According to transition-state theory on rev-vdW-DF2//r²SCAN+rVV10, the reaction [C2F3O2]* + Hf(NMe2)4 → NMe2* + [C2F3O2]Hf(NMe2)3 (Hf(NMe2)4 = tetrakis(dimethylamido)hafnium) at a full inhibitor layer of CF3COOH (bound by CF3COOH + OH* → C2O2F3* + H2O; 3.4 per nm²), less one molecule per cell, on a-SiO2 (4.1 OH/nm²) (1.45 nm² surface unit cell, gas-phase pressure of 10 Pa) (remark: not checked against measurements; a higher saddle may lie on the way; an unconfirmed saddle; one patch of a glass that a learned potential made; the slab has a lower form; with estimated vibrations) has an Arrhenius Ea of the reaction from the adsorbed state at 250 °C of 0.36 eV, a log10 of the surface reaction rate constant relative to the adsorbed state, k in s⁻¹, T = 250 °C of 6.5, a base-10 logarithm of the reverse rate coefficient in s⁻¹ at 250 °C of 6.1 and a lg of the reactive collision probability at the surface at 250 °C of -8.0.
At the harmonic transition-state theory on r²SCAN+rVV10//rev-vdW-DF2 level, the decomposition of surface-bound C2H6 to surface-bound C2H5 and hydrogen adatom on Rh(211) (remark: the same calculation in rev-vdW-DF2 missed its lab check on barriers; the slab's lower magnetic state isn't used) shows a 200 °C forward rate constant, log10(k/s⁻¹) of 8.5, a 300 °C forward rate constant, log10(k/s⁻¹) of 9.1, a 400 °C forward rate constant, log10(k/s⁻¹) of 9.6, a log10 of the site-normalized backward rate constant in s⁻¹ at unit coverages, 300 °C of 5.6 and a log10 of the reactive sticking probability at 300 °C of -0.7.
At the LAK on r²SCAN geometries level, an O atom (bonded to 1 In and 2 Ga; to 1 In, 2 Ga and 1 Zn without the defect; 3.32 Å from the defect) at an O vacancy holding one H (charge -1; as H on metal; the missing O was bonded to 1 In, 1 Ga and 2 Zn; nearest metals Ga at 1.9 Å, In at 2.2 Å, Zn at 2.2 Å, Zn at 2.7 Å and Zn at 3.6 Å) in amorphous InGaZnO4 generated with a cooling rate of 270 K/ps (remark: such values missed their lab check; a learned potential made the glass; it may ionize in a larger cell; metals trap two of the electrons, and in HSE06 such forms are almost never as stable as charge +1) shows an electric quadrupole coupling constant C_Q of the O-17 nucleus of 3.31 MHz.
According to rev-vdW-DF2, the elementary step CHCC* + * → CH* + C2* on Si-terminated NiSi2(111) (remark: not checked against measurements) has an energy change of the surface reaction, each species adsorbed on its own of 1.01 eV.
According to ωB97M-V//ωB97X-D3(BJ), gaseous AlMe(hfac)⁻ (anion of: (hexafluoroacetylacetonato)(methyl)aluminium) (remark: a ground state's spin is unsure) has a spin degeneracy of the electronic ground state of 1.
At the harmonic transition-state theory on optB88-vdW//rev-vdW-DF2 level, the elementary step Ta(CH3)Cl* → Ta(CH3)* + Cl* on the N-terminated (10-11) surface of ε-phase TaN (remark: the same calculation in rev-vdW-DF2 missed its lab check on barriers) shows a 200 °C forward rate constant, log10(k/s⁻¹) of 7.7, a 300 °C forward rate constant, log10(k/s⁻¹) of 8.8, a 400 °C forward rate constant, log10(k/s⁻¹) of 9.5 and a log10 of the site-normalized backward rate constant in s⁻¹ at unit coverages, 300 °C of 8.0.
According to PBEsol ΔSCF on r²SCAN+rVV10 geometries, an O atom (bonded to C, and to Mo of the surface) of intact adsorbed benzaldehyde on uncovered (110) face of molybdenum (areal coverage of 0.89 per square nanometer) (remark: not checked against measurements) has a core-level O 1s binding-energy shift (relative to O bonded to C in gaseous benzaldehyde, after adding the adsorbate-free surface's work function) of -1.67 eV.
According to rev-vdW-DF2, the reaction dmap* + CH3OH* → Hdmap* + CH3O* on Ni(111) (Hdmap: 1-dimethylamino-2-propanol, dmap: 1-dimethylamino-2-propoxide) (remark: not checked against measurements) has an energy change of the surface reaction, each species adsorbed on its own of 0.25 eV.
At the B3LYP-D4/C-PCM with 12 explicit outer waters level, aqueous-phase [MoO2(C6H7O7)(OH)] (octahedral, singlet, ligand bound by 1 alcohol O and 2 carboxyl O, protonated at carboxyl O ×3; ligand, in any protonation state: citrate) shows a mean bond length from Mo to the ligand's alcohol O of 1.939 Å, a Mo–O(ligand carboxyl) bond distance (mean) of 2.351 Å, a mean Mo=O distance of 1.712 Å, a mean Mo–O(hydroxido) bond length of 1.910 Å, a total number of HBs donated to the outer solvating waters of 4 and a number of solute–outer water hydrogen bonds with the solute as acceptor of 7.
According to PBEsol on HSE06 geometries, an O vacancy (charge 0; 2.5 Å into the amorphous SiO2 from the Si/SiO2 interface at the channel's upper face; nearest its centre are Si at 1.3 Å, Si at 1.3 Å and O at 2.0 Å) in a stack of HfO2/SiO2 on a (110)-oriented silicon substrate (remark: atoms' shifts narrowly missed their lab check; one small model of the interface) has a mean initial-state Si 2p core-level shift (CLS) in binding energy due to the defect for 2 atoms at 1.3 Å from its centre of -0.21 eV, an initial-state O 1s BE with the defect minus that without it, for one atom 2.0 Å from the defect center of 0.17 eV, an initial-state O 1s BE with the defect minus that without it, for one atom 2.1 Å from the defect center of 0.04 eV, a defect-induced initial-state O 1s binding-energy shift for one atom 2.5 Å from the defect center (lower-valued of 2 site types at that distance) of -0.14 eV, a defect-induced O 1s core-level binding energy shift (initial-state approximation, single atom at 2.5 Å from the defect centre, higher-valued of 2 groups there) of 0.02 eV and an initial-state O 1s BE with the defect minus that without it, for one atom 2.6 Å from the defect center of -0.08 eV.
At the rev-vdW-DF2 level, atomic Cl adsorbed on Si-terminated CoSi2(111) precovered with 2.0 Co(Cp) per nm² (surface cell area 1.49 nm²) shows a net charge of the adsorbed species by Bader analysis of -0.74 e, a work function shift upon adsorption of 0.21 eV and a highest unscaled harmonic adsorbate frequency ω_max of 231 1/cm.
According to r²SCAN, Cu at an interstitial site (Cu_i) in rhombohedral BaTiO3 has a closest copper–oxygen distance, charge state +3 of 1.84 Å, a closest copper–oxygen distance, charge state +2 of 1.92 Å and a closest copper–oxygen distance, charge state +1 of 1.86 Å.